crystal, case, method, remark, base-10 logarithm of the uptake rate on Ru(0001) relative to Si3N4 at 150 °C, base-10 logarithm of the uptake rate on Ru(0001) relative to Si3N4 at 250 °C, base-10 logarithm of the uptake rate on Ru(0001) relative to Si3N4 at 350 °C
pristine Ru(0001) compared with an amorphous Si3N4 surface carrying 4.3 NH2 and 4.3 NH groups per nm², "initial uptake of bis(ethylcyclopentadienyl)ruthenium after the inhibitor (dimethylamino)trimethylsilane (100 Pa; a layer with a one-molecule gap in each cell wherever it stays), P_prec = 10 Pa", transition-state theory on rev-vdW-DF2//r2SCAN+rVV10 (no better than guessing on published processes), "this method missed its lab check on sticking probabilities; first steps on ideal surfaces, not a film's selectivity; one patch of a glass that a learned potential made; the slab has a lower form; this approach missed its lab check on selectivity; uptake on Ru(0001) may be too high; uptake on Si3N4 is rough", 24.3, 20.7, 18.2